Relaxed structures from a DFT study of As on O's site at the perfect basal screw dislocation in ZnO (P63mc)

They can include metastable forms and reference structures, such as a clean host or a free molecule. Learned potentials proposed many of the starting structures, and made any amorphous part.

The defect in the perfect supercell (AsO287Zn288, charge +1), relaxed in r2SCAN:
576
Lattice="16.8108 -15.6338 0 16.8108 15.6338 0 0 0 12.941" pbc="T T T"
O 20.539 -11.053 0.027
Zn 18.678 -10.413 0
O 13.075 -8.446 0.001
O 18.673 -8.436 0.002
O 24.278 -8.433 0.006
Zn 9.349 -7.83 0.003
Zn 14.933 -7.792 0.002
Zn 20.543 -7.811 0.011
O 9.348 -5.853 0.01
O 14.939 -5.823 0.005
O 20.542 -5.836 0.004
Zn 7.477 -5.231 0.014
Zn 13.069 -5.206 0.006
Zn 18.676 -5.204 0.003
Zn 24.277 -5.22 0.002
O 7.454 -3.245 0.021
O 13.069 -3.232 0.012
O 18.675 -3.229 0.004
Zn 3.726 -3.067 0.009
Zn 9.324 -2.616 0.02
Zn 14.938 -2.607 0.007
Zn 20.543 -2.608 0.003
O 9.304 -0.634 0.021
O 14.936 -0.629 0.007
O 20.544 -0.632 0
Zn 7.436 -0.009 0.048
Zn 13.069 -0.007 0.013
Zn 18.676 -0.007 0.004
O 7.457 1.97 0.033
O 13.064 1.97 0.013
O 18.678 1.971 0.002
Zn 9.334 2.597 0.022
Zn 14.933 2.59 0.007
Zn 20.547 2.588 -0.001
O 9.331 4.575 0.013
O 14.93 4.567 0.003
Zn 7.475 5.23 0.012
Zn 13.068 5.204 0.006
Zn 18.677 5.182 -0.001
O 24.305 7.143 -0.001
O 13.07 7.184 -0.001
Zn 20.557 7.748 0
Zn 9.338 7.814 0.004
O 20.559 9.742 0.003
Zn 3.742 2.594 0.072
As 3.411 -0.779 0.351
O 1.617 -0.715 1.318
Zn 17.838 12.946 1.527
O 15.89 -13.662 1.591
O 12.154 -11.068 1.611
O 17.735 -11.01 1.632
Zn 15.867 -10.388 1.61
Zn 21.482 -10.42 1.639
O 10.282 -8.462 1.621
O 15.871 -8.424 1.615
O 21.475 -8.442 1.627
Zn 12.142 -7.817 1.62
Zn 17.742 -7.801 1.616
Zn 23.344 -7.818 1.629
O 6.592 -5.914 1.632
O 12.144 -5.844 1.624
O 17.741 -5.828 1.62
O 23.343 -5.841 1.62
Zn 10.275 -5.221 1.628
Zn 15.874 -5.202 1.624
Zn 21.477 -5.211 1.622
Zn 27.082 -5.222 1.614
O 10.268 -3.243 1.63
O 15.872 -3.228 1.626
O 21.477 -3.235 1.619
O 27.09 -3.242 1.609
Zn 12.135 -2.61 1.63
Zn 17.74 -2.605 1.621
Zn 23.345 -2.617 1.615
Zn 28.953 -2.629 1.6
O 12.133 -0.633 1.629
O 17.739 -0.628 1.62
O 23.348 -0.639 1.612
O 28.966 -0.644 1.596
Zn 10.266 -0.011 1.632
Zn 15.871 -0.007 1.625
Zn 21.479 -0.013 1.617
Zn 27.083 -0.022 1.607
Zn 32.394 0.088 1.562
O 10.265 1.969 1.638
O 15.869 1.971 1.624
O 21.484 1.966 1.616
O 27.101 1.954 1.609
Zn 12.135 2.599 1.63
Zn 17.738 2.589 1.619
Zn 23.353 2.58 1.615
Zn 28.959 2.593 1.603
O 6.551 4.624 1.641
O 12.134 4.578 1.625
O 17.737 4.569 1.615
O 23.36 4.558 1.619
Zn 10.269 5.206 1.629
Zn 15.866 5.188 1.619
Zn 21.49 5.174 1.62
Zn 27.092 5.196 1.615
O 10.269 7.184 1.622
O 15.862 7.168 1.612
O 21.495 7.157 1.624
Zn 23.38 7.747 1.624
Zn 12.137 7.807 1.617
Zn 17.735 7.755 1.63
O 17.735 9.735 1.637
O 12.14 9.789 1.607
Zn 15.896 10.426 1.602
O 15.941 12.442 1.582
Zn 17.743 -12.966 1.654
O 4.729 -3.424 1.685
Zn 6.528 -2.635 1.656
O 6.616 -0.647 1.722
O 4.717 2.092 1.714
Zn 6.6 2.66 1.665
Zn 21.522 10.251 1.665
Zn 4.846 0.137 1.93
O 18.696 -13.674 3.212
Zn 14.941 -13.009 3.237
O 14.949 -11.05 3.224
Zn 13.074 -10.422 3.229
Zn 18.674 -10.382 3.248
O 13.079 -8.451 3.235
O 18.672 -8.418 3.24
O 24.28 -8.434 3.25
Zn 9.351 -7.834 3.241
Zn 14.941 -7.806 3.24
Zn 20.548 -7.809 3.245
O 9.357 -5.858 3.249
O 14.942 -5.834 3.241
O 20.542 -5.834 3.24
O 26.147 -5.843 3.23
Zn 13.073 -5.212 3.242
Zn 18.675 -5.207 3.238
Zn 24.278 -5.22 3.236
O 13.07 -3.236 3.246
O 18.673 -3.231 3.239
O 24.281 -3.242 3.232
O 29.906 -3.24 3.212
Zn 3.806 -2.634 3.235
Zn 14.936 -2.605 3.242
Zn 20.541 -2.61 3.236
Zn 26.147 -2.624 3.226
O 14.936 -0.629 3.242
O 20.541 -0.633 3.233
O 26.153 -0.645 3.22
O 31.773 -0.649 3.193
Zn 2.007 -0.008 3.2
Zn 13.068 -0.007 3.247
Zn 18.673 -0.008 3.238
Zn 24.282 -0.019 3.229
Zn 29.862 -0.023 3.233
O 13.065 1.971 3.248
O 18.675 1.971 3.237
O 24.293 1.958 3.231
O 29.907 1.952 3.216
Zn 14.935 2.595 3.242
Zn 20.546 2.583 3.235
Zn 26.158 2.582 3.225
O 14.935 4.573 3.239
O 20.55 4.562 3.237
O 26.168 4.558 3.231
Zn 13.071 5.206 3.241
Zn 18.676 5.168 3.239
Zn 24.296 5.175 3.24
O 18.677 7.145 3.238
O 13.074 7.186 3.234
Zn 9.34 7.814 3.24
Zn 14.941 7.815 3.226
O 14.949 9.802 3.21
Zn 13.075 10.406 3.224
Zn 18.701 10.394 3.221
O 18.724 12.388 3.183
Zn 14.965 12.987 3.206
O 20.536 -11.012 3.27
Zn 7.488 -5.235 3.25
O 7.489 -3.256 3.266
Zn 9.352 -2.623 3.259
O 9.39 -0.646 3.278
Zn 7.549 -0.004 3.333
O 7.489 1.974 3.283
Zn 9.361 2.605 3.267
Zn 3.741 2.661 3.318
O 9.339 4.58 3.252
Zn 7.481 5.228 3.268
O 24.303 7.15 3.251
Zn 20.547 7.744 3.253
O 20.543 9.719 3.272
O 3.832 -0.661 3.441
O 0.957 -0.641 4.734
O 15.889 -13.67 4.826
Zn 17.755 -13.035 4.837
O 12.153 -11.07 4.842
O 17.745 -11.063 4.849
Zn 15.88 -10.418 4.848
Zn 27.08 -5.227 4.85
O 27.086 -3.248 4.841
Zn 23.343 -2.618 4.848
Zn 28.952 -2.636 4.832
O 28.947 -0.654 4.828
O 23.344 -0.64 4.843
Zn 27.076 -0.02 4.841
Zn 32.716 -0.01 4.816
O 27.096 1.956 4.842
Zn 23.352 2.579 4.848
Zn 28.956 2.591 4.835
Zn 27.092 5.195 4.849
O 15.875 7.182 4.841
Zn 17.747 7.798 4.846
O 12.139 9.786 4.838
O 17.75 9.78 4.834
Zn 15.886 10.401 4.838
O 15.901 12.388 4.818
Zn 17.774 13 4.798
Zn 21.487 -10.404 4.885
O 10.286 -8.463 4.858
O 15.877 -8.448 4.852
O 21.476 -8.433 4.867
Zn 12.146 -7.823 4.855
Zn 17.739 -7.799 4.859
Zn 23.346 -7.812 4.867
O 6.553 -5.869 4.865
O 12.149 -5.848 4.861
O 17.74 -5.829 4.858
O 23.343 -5.838 4.855
Zn 10.281 -5.225 4.867
Zn 15.872 -5.204 4.858
Zn 21.476 -5.211 4.857
O 4.696 -3.273 4.877
O 10.281 -3.248 4.88
O 15.87 -3.23 4.861
O 21.475 -3.236 4.854
Zn 6.557 -2.63 4.883
Zn 12.145 -2.612 4.869
Zn 17.738 -2.605 4.855
O 6.593 -0.646 4.93
O 12.158 -0.636 4.877
O 17.737 -0.629 4.854
Zn 10.299 -0.008 4.902
Zn 15.868 -0.007 4.861
Zn 21.476 -0.014 4.85
O 4.685 1.985 4.907
O 10.276 1.97 4.888
O 15.867 1.97 4.86
O 21.483 1.963 4.851
Zn 6.558 2.614 4.897
Zn 12.145 2.6 4.87
Zn 17.737 2.587 4.857
O 6.537 4.587 4.876
O 12.137 4.578 4.859
O 17.736 4.564 4.856
O 23.359 4.555 4.855
Zn 10.273 5.205 4.871
Zn 15.873 5.201 4.852
Zn 21.49 5.174 4.858
O 10.269 7.183 4.858
O 21.498 7.15 4.864
Zn 12.138 7.805 4.851
Zn 23.361 7.787 4.858
Zn 21.495 10.386 4.862
Zn 4.749 0.011 5.008
O 18.682 -13.682 6.448
Zn 14.942 -13.038 6.444
O 29.891 -3.253 6.447
O 26.138 -0.648 6.448
O 31.75 -0.649 6.397
Zn 1.868 -0.031 6.391
Zn 29.882 -0.02 6.441
O 14.94 9.778 6.445
O 18.684 12.381 6.427
Zn 14.947 13.001 6.431
O 14.948 -11.064 6.458
O 20.54 -11.05 6.492
Zn 13.078 -10.43 6.461
Zn 18.674 -10.417 6.465
O 13.08 -8.457 6.471
O 24.276 -8.451 6.482
O 18.672 -8.445 6.471
Zn 9.348 -7.833 6.473
Zn 14.942 -7.815 6.468
Zn 20.538 -7.807 6.482
O 9.348 -5.855 6.483
O 26.143 -5.851 6.464
O 14.944 -5.842 6.475
O 20.54 -5.834 6.476
Zn 7.479 -5.234 6.484
Zn 13.076 -5.214 6.479
Zn 18.676 -5.199 6.472
Zn 24.278 -5.217 6.472
O 7.482 -3.254 6.507
O 13.073 -3.239 6.489
O 18.673 -3.226 6.474
O 24.277 -3.242 6.466
Zn 3.746 -2.641 6.475
Zn 9.347 -2.622 6.495
Zn 14.939 -2.605 6.479
Zn 20.543 -2.609 6.471
Zn 26.144 -2.625 6.457
O 3.721 -0.66 6.529
O 9.36 -0.643 6.514
O 14.94 -0.63 6.483
O 20.543 -0.633 6.469
Zn 13.075 -0.004 6.499
Zn 18.674 -0.013 6.473
Zn 24.272 -0.019 6.462
O 7.471 1.968 6.519
O 13.069 1.973 6.491
O 18.677 1.964 6.471
O 24.289 1.958 6.465
O 29.892 1.958 6.451
Zn 3.732 2.612 6.511
Zn 9.342 2.598 6.502
Zn 14.938 2.598 6.478
Zn 20.545 2.582 6.47
Zn 26.151 2.588 6.456
O 9.333 4.575 6.486
O 14.936 4.576 6.469
O 20.545 4.559 6.471
O 26.161 4.564 6.465
Zn 7.471 5.208 6.498
Zn 13.07 5.199 6.479
Zn 18.679 5.189 6.467
Zn 24.291 5.191 6.469
O 13.07 7.178 6.468
O 18.683 7.168 6.46
O 24.296 7.167 6.477
Zn 9.334 7.806 6.476
Zn 14.939 7.797 6.461
Zn 20.553 7.786 6.47
O 20.55 9.765 6.474
Zn 13.072 10.4 6.459
Zn 18.687 10.396 6.451
Zn 7.506 -0.01 6.552
Zn 17.735 -13.039 8.048
O 0.9 -0.658 7.988
O 28.922 -0.653 8.033
Zn 32.662 -0.022 8.022
O 15.873 12.374 8.049
Zn 17.741 12.99 8.043
O 15.872 -13.676 8.064
O 12.147 -11.065 8.076
O 17.741 -11.064 8.08
Zn 15.874 -10.42 8.075
Zn 21.482 -10.41 8.103
O 10.282 -8.46 8.091
O 15.876 -8.448 8.086
O 21.475 -8.439 8.096
Zn 12.143 -7.822 8.086
Zn 17.735 -7.795 8.079
Zn 23.345 -7.815 8.097
O 6.545 -5.859 8.104
O 12.145 -5.847 8.095
O 17.74 -5.825 8.088
O 23.343 -5.841 8.09
Zn 10.277 -5.221 8.099
Zn 15.872 -5.2 8.089
Zn 21.477 -5.209 8.091
Zn 27.075 -5.229 8.082
O 4.67 -3.263 8.098
O 27.075 -3.252 8.075
O 10.272 -3.243 8.119
O 15.872 -3.228 8.097
O 21.476 -3.234 8.089
Zn 6.535 -2.632 8.114
Zn 12.139 -2.611 8.104
Zn 17.741 -2.605 8.094
Zn 23.345 -2.617 8.085
Zn 28.94 -2.633 8.058
O 6.53 -0.645 8.147
O 12.134 -0.633 8.114
O 17.742 -0.629 8.094
O 23.345 -0.64 8.082
Zn 4.673 -0.013 8.103
Zn 10.268 -0.012 8.143
Zn 15.874 -0.007 8.1
Zn 21.477 -0.014 8.087
Zn 27.058 -0.017 8.063
O 4.657 1.966 8.128
O 10.262 1.966 8.123
O 15.87 1.97 8.095
O 21.485 1.963 8.086
O 27.085 1.959 8.075
Zn 6.531 2.597 8.131
Zn 12.132 2.595 8.106
Zn 17.74 2.585 8.087
Zn 23.353 2.582 8.082
Zn 28.944 2.595 8.061
O 6.527 4.573 8.111
O 12.13 4.573 8.095
O 17.738 4.562 8.079
O 23.359 4.558 8.084
Zn 10.265 5.199 8.107
Zn 15.874 5.193 8.087
Zn 21.49 5.179 8.082
Zn 27.087 5.198 8.082
O 10.263 7.177 8.094
O 15.873 7.173 8.079
O 21.495 7.156 8.08
Zn 12.132 7.798 8.084
Zn 17.744 7.791 8.074
Zn 23.358 7.794 8.091
O 12.131 9.777 8.07
O 17.74 9.771 8.059
Zn 15.873 10.391 8.066
Zn 21.485 10.391 8.087
O 31.673 -0.664 9.598
Zn 1.827 -0.028 9.585
Zn 29.818 -0.013 9.648
O 18.656 -13.676 9.689
Zn 14.916 -13.023 9.658
O 14.94 -11.054 9.694
O 20.529 -11.029 9.718
Zn 13.066 -10.424 9.694
Zn 18.676 -10.367 9.669
O 13.077 -8.451 9.705
O 18.674 -8.407 9.697
O 24.273 -8.447 9.714
Zn 9.347 -7.829 9.707
Zn 14.936 -7.8 9.693
Zn 20.549 -7.802 9.715
O 9.345 -5.851 9.716
O 14.94 -5.829 9.706
O 20.545 -5.83 9.71
O 26.144 -5.849 9.703
Zn 7.479 -5.224 9.719
Zn 13.071 -5.209 9.712
Zn 18.675 -5.207 9.709
Zn 24.277 -5.219 9.708
O 29.867 -3.259 9.678
O 7.461 -3.24 9.743
O 13.07 -3.234 9.723
O 18.675 -3.231 9.71
O 24.278 -3.242 9.704
Zn 3.729 -2.661 9.719
Zn 9.332 -2.62 9.731
Zn 14.937 -2.606 9.715
Zn 20.543 -2.61 9.708
Zn 26.146 -2.625 9.694
O 3.684 -0.67 9.678
O 14.937 -0.629 9.717
O 20.545 -0.633 9.707
O 26.145 -0.646 9.688
Zn 13.071 -0.006 9.729
Zn 18.677 -0.007 9.71
Zn 24.275 -0.017 9.699
O 13.066 1.971 9.723
O 18.678 1.971 9.708
O 24.29 1.96 9.701
O 29.875 1.962 9.687
Zn 3.702 2.644 9.711
Zn 9.321 2.592 9.734
Zn 14.935 2.592 9.711
Zn 20.549 2.582 9.704
Zn 26.155 2.586 9.697
O 9.323 4.57 9.721
O 14.933 4.57 9.702
O 20.553 4.561 9.702
O 26.164 4.562 9.702
Zn 7.463 5.213 9.724
Zn 13.067 5.197 9.712
Zn 18.679 5.164 9.695
Zn 24.293 5.182 9.7
O 18.678 7.141 9.681
O 13.063 7.175 9.703
O 24.298 7.158 9.701
Zn 9.332 7.807 9.711
Zn 14.933 7.791 9.694
Zn 20.544 7.755 9.69
O 20.532 9.733 9.683
O 14.928 9.772 9.678
Zn 13.062 10.395 9.689
Zn 18.674 10.38 9.681
O 18.669 12.366 9.665
Zn 14.922 12.987 9.655
O 9.302 -0.637 9.751
Zn 7.438 -0.023 9.781
O 7.447 1.955 9.755
O 0.755 -0.683 11.132
Zn 17.677 -12.88 11.198
Zn 32.532 0.003 11.193
Zn 4.595 0.1 11.198
O 15.864 -13.66 11.289
O 12.152 -11.064 11.318
O 17.723 -10.951 11.294
Zn 15.84 -10.368 11.305
Zn 21.466 -10.42 11.348
O 10.281 -8.459 11.325
O 15.864 -8.409 11.321
O 21.471 -8.445 11.332
Zn 12.142 -7.818 11.321
Zn 17.741 -7.804 11.326
Zn 23.339 -7.816 11.331
O 6.573 -5.894 11.335
O 12.143 -5.843 11.329
O 17.741 -5.83 11.327
O 23.342 -5.84 11.325
Zn 10.274 -5.219 11.334
Zn 15.874 -5.205 11.325
Zn 21.477 -5.208 11.33
Zn 27.079 -5.226 11.319
O 4.683 -3.376 11.282
O 10.265 -3.241 11.348
O 15.873 -3.229 11.331
O 21.478 -3.233 11.326
O 27.08 -3.247 11.314
Zn 12.132 -2.61 11.338
Zn 17.741 -2.606 11.327
Zn 23.346 -2.616 11.322
Zn 28.947 -2.638 11.3
O 28.937 -0.653 11.287
O 12.125 -0.632 11.34
O 17.741 -0.629 11.327
O 23.349 -0.638 11.32
Zn 15.874 -0.006 11.332
Zn 21.48 -0.013 11.324
Zn 27.063 -0.02 11.305
O 4.643 2.033 11.342
O 10.261 1.969 11.347
O 15.871 1.972 11.33
O 21.485 1.965 11.324
O 27.093 1.956 11.315
Zn 12.131 2.598 11.338
Zn 17.74 2.59 11.325
Zn 23.354 2.581 11.319
Zn 28.95 2.597 11.309
O 6.526 4.593 11.345
O 12.131 4.576 11.331
O 17.738 4.57 11.322
O 23.359 4.559 11.319
Zn 10.266 5.201 11.335
Zn 15.863 5.181 11.325
Zn 21.49 5.177 11.319
Zn 27.088 5.199 11.319
O 10.265 7.179 11.328
O 15.852 7.16 11.318
O 21.493 7.16 11.315
Zn 17.729 7.732 11.293
Zn 12.134 7.801 11.321
Zn 23.373 7.762 11.325
O 17.714 9.706 11.26
O 12.138 9.782 11.316
Zn 21.506 10.277 11.287
Zn 15.869 10.386 11.292
O 15.853 12.369 11.275
Zn 17.734 12.966 11.288
Zn 6.501 -2.634 11.354
O 6.403 -0.632 11.397
Zn 10.261 -0.008 11.357
Zn 6.535 2.625 11.365
Zn 1.493 0.369 12.503
O 18.593 -13.443 12.886
Zn 14.939 -12.994 12.898
O 14.947 -11.038 12.931
Zn 13.067 -10.416 12.935
O 26.147 -5.843 12.938
O 24.281 -3.242 12.939
O 29.895 -3.244 12.923
Zn 26.146 -2.624 12.933
O 26.153 -0.644 12.931
O 31.743 -0.649 12.88
Zn 24.282 -0.017 12.937
Zn 29.83 -0.017 12.894
O 24.292 1.96 12.938
O 29.905 1.957 12.926
Zn 26.158 2.582 12.934
O 20.549 4.569 12.94
O 26.17 4.557 12.938
Zn 24.298 5.168 12.939
O 18.674 7.168 12.934
Zn 14.939 7.808 12.937
O 14.952 9.796 12.935
Zn 18.636 10.21 12.906
Zn 13.075 10.403 12.929
O 18.594 12.167 12.852
Zn 14.953 12.98 12.901
